Calculated properties

When an adlayer of CH3 on Ru(10-11) (0.93 nm² cell) is calculated with optB88-vdW//rev-vdW-DF2, the average E$_{ads}$ at 1.1 adsorbates/nm², negative for exothermic adsorption is -2.50 eV, the average E$_{ads}$ at 3.2 adsorbates/nm², negative for exothermic adsorption is -2.47 eV, the average E$_{ads}$ at 5.4 adsorbates/nm², negative for exothermic adsorption is -2.32 eV, the average E$_{ads}$ at 7.6 adsorbates/nm², negative for exothermic adsorption is -2.18 eV, the average E$_{ads}$ at 8.6 adsorbates/nm², negative for exothermic adsorption is -2.08 eV and the average E$_{ads}$ at 9.7 adsorbates/nm², negative for exothermic adsorption is -2.03 eV.